Simulation summary

Task: estimate the LAK result for an atomically thin sheet of NbOBrI.
Answer: CBM effective mass 0.60 m₀

Q: What does r2SCAN give for Zn4SiGe3N8 (P1) (-1.2% uniaxial strain along [010])?
A: The CBM effective mass is 0.24 m₀.

Q: What does rev-vdW-DF2 give for AlB3N3P (Imm2)?
A: The CBM effective mass is 0.55 m₀.

Q: What does r2SCAN give for Pb3Hf2O7 (I4/mmm)?
A: The CBM effective mass is 0.42 m₀.

Q: What does rev-vdW-DF2 give for BiBr (bismuth monobromide) (C2/m)?
A: The CBM effective mass is 0.18 m₀.

Task: estimate the PBE result for spinel Sn3N4 (Fd-3m) (at 3 GPa).
Answer: CBM effective mass 0.08 m₀

Task: estimate the r2SCAN result for calcium strontium hafnium oxide (CaSrHf2O6) (P4/mmm).
Answer: CBM effective mass 0.50 m₀

Task: estimate the GLLB-SC result for tetragonal CaTiO3 (I4/mcm) (-3% uniaxial strain along [110]) (remark: doubtful).
Answer: CBM effective mass 1.00 m₀

Q: What does PBEsol give for sodium lithium manganese oxide (NaLiMn2O4) (P2) (-1% uniaxial strain along [001])?
A: The CBM effective mass is 1.66 m₀.

Q: What does PBEsol give for thallium indium zirconium oxide (TlInZr2O6) (Amm2)?
A: The CBM effective mass is 0.35 m₀.

Q: What does r2SCAN give for YCl3 (yttrium chloride) (P63/m) (at 3 GPa)?
A: The CBM effective mass is 0.99 m₀.

Q: What does PBEsol give for MgCdZn2O4 (P3m1) (+1.5% uniaxial strain along [11-20])?
A: The CBM effective mass is 0.14 m₀.

Q: What does PBE give for barium lead titanium oxide (BaPbTi2O6) (Amm2)?
A: The CBM effective mass is 0.93 m₀.

Q: What does PBEsol give for NaLiTa2O6 (Fm-3m) (remark: doubtful)?
A: The CBM effective mass is 0.39 m₀.

Task: estimate the PBEsol result for In2Ga2P3As (Pm) (remark: doubtful: the gap is so narrow that the bands may be inverted).
Answer: CBM effective mass 0.05 m₀

Task: estimate the PBE result for Ga3PAs2 (P3m1) (+1.5% shear strain between [0001] and [1-100]).
Answer: CBM effective mass 0.04 m₀